DFT results

amorphous In2O3, In atom (bonded to 6 O; 2.58 Å from the defect) at two interstitial H from a split H2 (charge 0; as one H on metal and a hydroxyl; the metals nearest to either H are In at 1.9 Å, In at 2.1 Å, In at 2.6 Å, In at 2.6 Å and In at 3.1 Å) by HSE06 on r2SCAN geometries (remark: such values missed their lab check, which had only other elements; a learned potential made the glass; includes a lasting rearrangement of the glass) => quadrupole coupling C_Q of ¹¹⁵In -155 MHz
m-HfO2, complex formed by a Hf vacancy defect and H in an interstitial position (Vac_Hf–H_i), net spin 0 μB at charge +1 and 1 μB at charge 0, in a metastable form at charge 0 by HISS (remark: a lower electronic state was found; the carrier changes its orbital on the way; one vibration describes it poorly; the host also self-traps holes; such barriers missed their lab check, and real ones can be far lower) => classical capture barrier from the configuration-coordinate curves (hole capture at charge 0) 0.13 eV, Marcus capture barrier (hole capture at charge 0) 0.15 eV
a-HfO2/a-InGaZn4O7 stack, Hf atom (bonded to 5 O at 2.03 to 2.22 Å and 1 N at 2.34 Å; bonded to the added N; 0.4 Å into the amorphous HfO2 from the interface) at an O vacancy with added N (charge +1; 0.2 Å into the amorphous HfO2 from the interface) in a stack by PBEsol ΔSCF on HSE06 geometries (remark: atoms' shifts narrowly missed their lab check; one small model of the interface; the frozen core made Hf's shifts 21% too large in test molecules) => core-level Hf 4f binding-energy shift (relative to the same atom without the defect) 0.10 eV, initial-state part of the Hf 4f shift (relative to the same atom without the defect) 0.18 eV, final-state (screening) part of the Hf 4f shift (relative to the same atom without the defect) -0.08 eV
clean monoclinic ZrO2(001), ordered monolayer of the amine C12H27N (R-NH2 → RNH2*, R = dodecyl) by optB88-vdW on rev-vdW-DF2 geometries (remark: this kind of calculation missed its lab check; at one density or more, includes a rearrangement of the surface) => packing density with the lowest energy per molecule (out of 2.48 and 3.73) 3.73 molecules/nm²
α-AlF3(11-20) surface, reaction Al(py)2* + 3 F* → Al vacancy + AlF3(py)2(g) (py = pyridine) at a top Al atom (originally bonded to 5 F), 1.39 nm² cell by HSE06-D3(BJ)//r2SCAN+rVV10 (remark: not checked against measurements; a state may be metastable) => desorption energy of the etch product 4.65 eV
quartz (SiO2) in No. 154, complex formed by substitutional As on the Si site and substitutional Ga on the Si site (As_Si–Ga_Si), charge -1, spin 1/2, about C1 symmetry, nucleus: O with 1 As at 1.69 Å and 1 Ga at 1.82 Å, 1.69 Å from the atom with the most spin by PBEsol on HSE06 geometries (remark: this charge is never the stable one) => isotropic ¹⁷O hyperfine coupling a -43.9 MHz, axial ¹⁷O hyperfine coupling b (A∥ = a + 2b) -6.84 MHz, quadrupole coupling eQVzz/h of ¹⁷O -8.03 MHz, net spin on the atom (in its Voronoi cell) 0.039 electrons
an In vacancy near the interface of Al2O3 on In-terminated InP(001), 3.5 Å into the InP from interface 1, the upper cation-terminated (001) face of InP against Al2O3, at a site bonded to 4 P by HISS (remark: one site in one model; the defect moves or rebonds away from this site; the same calculation in HSE06 missed its lab check) => transition level above valence band of InP (+1/0) 1.44 eV, transition level above valence band of InP (0/-3) 1.65 eV
AlH3(N(CH3)3) adsorbed on Ru(0001) precovered with 2.5 acac per nm², 1.59 nm² cell, acac: acetylacetonate by r2SCAN+rVV10//rev-vdW-DF2 (remark: the same calculation in rev-vdW-DF2 missed its lab check on clean surfaces; it may split as it lands; the clean surface's cell may differ in width) => change in adsorption energy from the clean surface (positive if weaker) 1.08 eV
HfO2 in the polar orthorhombic Pca2₁ phase with Y on 12.5% of the cation sublattice, layered by filling adjacent cation planes ⊥ b in turn, and charge-compensating vacancies on 3.12% of O sites, stress-free, Hf28Y4O62 cell, single domain, axis 1 the long one and 3 along the polarization as counted from fluorite by r2SCAN+rVV10 (remark: not checked against measurements) => piezoelectric constant e33 -1.05 C/m², piezoelectric constant e31 -0.97 C/m², piezoelectric constant e32 -1.26 C/m², piezoelectric constant e15 0.00 C/m², piezoelectric constant e24 0.55 C/m²
magnesium in place of an ruthenium atom in amorphous Ru50Ti50, mean over sites by DFT (r2SCAN) (remark: a learned potential made the glass) => Bader charge of Mg 1.49 e, Bader volume of Mg 5.6 Å³, magnetic moment of Mg 0 μB, distance from Mg to its nearest atom 2.57 Å
Mo in No. 229, H_i–P_Mo defect pair, 108-site supercell, 3.63 Å apart, sharing 1 host neighbour, H beside 4 Mo by RPBE on rescaled r2SCAN geometries (remark: not checked against measurements) => binding energy (positive if they attract) 0.022 eV
amorphous In-Ga-Zn oxide (In:Ga:Zn = 2:3:1), Ga atom (bonded to 4 O at 1.79 to 1.90 Å), defect-free, quenched sample 8 by DFT (r2SCAN) (remark: such values missed their lab check; a learned potential made the glass) => quadrupole coupling C_Q of ⁷¹Ga -19.6 MHz, field-gradient asymmetry η 0.71